| crystal | space group | system | method | result |
|---|---|---|---|---|
| Sc3Se2S2 | C2/m | +3% biaxial strain in the (001) plane | MS-PBEl | density of electronic states g(E) within roughly 0.2 eV on either side of the Fermi level 0.312 states/eV per atom |
| Sr2Mn3As2O2 | I-4m2 | on the lattice of Ba2Mn3As2O2 | HISS | net magnetization 0.6 μ_B/atom |